Calculated properties

formula & symmetry & case & functional & remark & result \\
\hline
TiNb$_{2}$O$_{7}$ & Cm, monoclinic & - & DFT (r2SCAN) & has imaginary modes & largest imaginary phonon frequency -395 cm^-1; upper limit of the phonon spectrum 1038 cm^-1 \\
LiTa3O8 & C2/c & at 300 K & DFT (r2SCAN) & - & Λ$_{median}$ of heat-carrying phonons 22 nm; median phonon group velocity (heat-carrying modes) 2.4 km/s; τ$_{median}$ of heat-conducting phonons 8.3 ps \\
PdCrSbO$_{6}$ & P4$_{2}$nm, tetragonal & at 300 K & r2SCAN+U & - & Λ$_{median}$ of heat-carrying phonons 78 nm; median phonon group velocity (heat-carrying modes) 4.0 km/s; τ$_{median}$ of heat-conducting phonons 19 ps \\
Au$_{3}$GeP$_{7}$ & P2$_{1}$/m, monoclinic & conduction electrons & r2SCAN+SOC & The undoped crystal's own electrons and holes change the coefficient by 10 μV/K or more up to 10²⁰ per cm³ at 300 K, up to 10²⁰ at 600 K and up to 10²¹ at 900 K, and the second set's often at heavier doping and lower temperature too. Those values, of which some even have their sign reversed, hang on the overlap, and on giving electrons and holes the same relaxation time. r2SCAN can close a real gap. HSE06 gives these bands no gap & Seebeck coefficient S at T = 900 K and doping concentration 1e+18 cm⁻³ 4 μV/K; Seebeck coefficient S at T = 900 K and doping concentration 1e+19 cm⁻³ 3 μV/K; Seebeck coefficient S at T = 900 K and doping concentration 1e+20 cm⁻³ -7 μV/K; Seebeck coefficient S at T = 900 K and doping concentration 1e+21 cm⁻³ -52 μV/K \\
KC3O3 & Fddd & electrons & r2SCAN+SOC & The undoped crystal's own electrons and holes change the coefficient by 10 μV/K or more up to 10¹⁸ per cm³ at 900 K, and the second set's often at heavier doping and lower temperature too. Those values hang on the gap, and on giving electrons and holes the same relaxation time. r2SCAN usually makes a gap too narrow. HSE06 gives these bands a gap of 1.79 eV & maximum power factor divided by relaxation time at 300 K 8.3 ×10¹⁰ W/(m K² s); maximum power factor divided by relaxation time at 600 K 9.3 ×10¹⁰ W/(m K² s); maximum power factor divided by relaxation time at 900 K 9.4 ×10¹⁰ W/(m K² s) \\
Sc$_{2}$S$_{3}$ & Fddd, orthorhombic & conduction electrons & r2SCAN+SOC & - & Seebeck coefficient S at T = 300 K and doping concentration 1e+18 cm⁻³ -522 μV/K; Seebeck coefficient S at T = 300 K and doping concentration 1e+19 cm⁻³ -327 μV/K; Seebeck coefficient S at T = 300 K and doping concentration 1e+20 cm⁻³ -151 μV/K; Seebeck coefficient S at T = 300 K and doping concentration 1e+21 cm⁻³ -35 μV/K \\
Cu$_{3}$VTe$_{2}$S$_{2}$ & Cmm2, orthorhombic & conduction electrons & r2SCAN+SOC & The undoped crystal's own electrons and holes change the coefficient by 10 μV/K or more up to 10¹⁸ per cm³ at 600 K and up to 10²⁰ at 900 K, and the second set's often at heavier doping and lower temperature too. Those values, of which some even have their sign reversed, hang on the gap, and on giving electrons and holes the same relaxation time. r2SCAN usually makes a gap too narrow & Seebeck coefficient S at T = 600 K and doping concentration 1e+18 cm⁻³ -381 μV/K; Seebeck coefficient S at T = 600 K and doping concentration 1e+19 cm⁻³ -564 μV/K; Seebeck coefficient S at T = 600 K and doping concentration 1e+20 cm⁻³ -375 μV/K; Seebeck coefficient S at T = 600 K and doping concentration 1e+21 cm⁻³ -196 μV/K \\
Sr$_{7}$H$_{12}$Cl$_{2}$ & P$\bar{6}$, hexagonal & - & DFT (r2SCAN) & - & ω$_{LO}$,max 1080 cm^-1 \\
Lu$_{2}$MoO$_{6}$ & I4$_{1}$/acd, tetragonal & - & DFT (r2SCAN) & has imaginary modes & largest imaginary phonon frequency -19 cm^-1; upper limit of the phonon spectrum 911 cm^-1 \\
Bi$_{2}$Ga$_{2}$Al$_{2}$O$_{9}$ & Pbam, orthorhombic & - & DFT (r2SCAN) & - & c$_{V}$(298 K) 0.365 J g⁻¹ K⁻¹ \\
Pb$_{2}$ZrTiO$_{6}$ & P4mm, tetragonal & - & DFT (r2SCAN) & - & E above hull 37 meV/atom; cohesion energy 5.91 eV atom⁻¹; ρ 7.88 g/cm^3; formation energy with SOC -2.543 eV atom⁻¹ \\
stannite Cu$_{2}$CoSnS$_{4}$ & - & - & DFT (r2SCAN) & - & average on-site IFC (Cu) 68 N/m; average on-site IFC (Co) 133 N/m; average on-site IFC (Sn) 195 N/m; average on-site IFC (S) 149 N/m \\
Nd3Pt2 & R-3 & - & DFT (r2SCAN) & - & high-energy cut-off of the phonon spectrum 17 meV \\
ZrS3 & P21/m & at 600 K & r2SCAN+rVV10 & - & phonon frequency at which cumulative κ$_{lat}$ reaches 50% of the total 62 cm^-1; phonon frequency at which cumulative κ$_{lat}$ reaches 90% of the total 157 cm^-1 \\
SrCaSb & I4/mmm, tetragonal & p-type carriers & HSE06+SOC & - & Seebeck coefficient S at T = 900 K and doping concentration 1e+18 cm⁻³ -311 μV/K; Seebeck coefficient S at T = 900 K and doping concentration 1e+19 cm⁻³ -175 μV/K; Seebeck coefficient S at T = 900 K and doping concentration 1e+20 cm⁻³ 304 μV/K; Seebeck coefficient S at T = 900 K and doping concentration 1e+21 cm⁻³ 150 μV/K \\
ordered Mg$_{0.75}$Hg$_{0.25}$Te & P$\bar{4}$3m, cubic & p-type carriers & r2SCAN+SOC & - & maximum power factor divided by relaxation time at 300 K 7.7 ×10¹⁰ W/(m K² s); maximum power factor divided by relaxation time at 600 K 23 ×10¹⁰ W/(m K² s); maximum power factor divided by relaxation time at 900 K 40 ×10¹⁰ W/(m K² s) \\